DFT results

| Formula | Symmetry | System | Theory | RMS displacement of Sn along one axis at 298 K (r2SCAN) [Å] |
|---|---|---|---|---|
| Sn$_{5}$W$_{8}$O$_{22}$ | P6$_{3}$/m, no. 176 | element: Sn | r²SCAN, harmonic | 0.089 |
| Cu$_{2}$ZnSnSe$_{2}$S$_{2}$ | Fmm2, no. 42 | - | r²SCAN, harmonic | 0.0968 |